Computed values

| crystal | symmetry | case | theory | remark | result |
|---|---|---|---|---|---|
| In5N2As2Sb | R3m | - | DFT-PBEsol | - | atomic volume 23.6 Å³ per atom |
| ZrSrN2 | R-3m | - | hybrid DFT (HSE06) | - | calculated electronic band gap 1.17 eV |
| Li2AlIrO4 | P2/m | -1% biaxial strain in the (100) plane | DFT (LDA) | - | calculated electronic band gap 1.12 eV |
| Hf2CN4 | P-3m1 | - | r²SCAN+SOC | - | atomic volume 12.3 Å³ per atom |
| SnPb2MgS4 | P2/m | -1.2% uniaxial strain along [100] | hybrid DFT (HSE06) | - | atomic volume 23.8 Å³ per atom |
| PtWS2Se2 | C2/m | - | DFT (LDA) | - | DOS within ~0.2 eV of EF 0.454 states/eV per atom |
| Ti8Fe2ZnCd | I4/mmm | -0.75% uniaxial strain along [001] | PET-OMat-S (machine-learned potential) | without LO-TO splitting | top zone-centre optical mode 331 cm^-1 |
| TaB3 | C2/m | - | BEEF-vdW | - | DOS within ~0.2 eV of EF 0.169 states/eV per atom |
| Ga2TiMg | P4/mmm | +0.8% uniaxial strain along [001] | DFT (r2SCAN) | - | calculated electronic band gap 0.00 eV |
| NiPtGe2Si2 | R-3m | - | MACE-MPA-0 (machine-learned potential) | - | atomic volume 16.3 Å³ per atom |
| InZr2C | R3m | - | DFT-PBEsol | - | elastic stiffness coefficient c13 61.84 GPa; elastic stiffness coefficient c33 232.1 GPa; elastic stiffness coefficient c44 71.86 GPa; ħω_p (directional average) 3.695 eV; free-carrier plasma energy in the ab plane 4.384 eV; Drude plasma energy ħω_p along the c axis 1.586 eV |
| Ni5Hf | Cmmm | - | DFT (r2SCAN) | - | crystallographic density Dx 10.98 g/cm^3; average nearest-neighbor distance ⟨dNN⟩ 2.490 angstrom; a 3.646 angstrom; cell length b 10.71 angstrom; c-axis lattice parameter 3.654 angstrom; mean distance between the hafnium site and the 12 closest atoms 2.596 angstrom |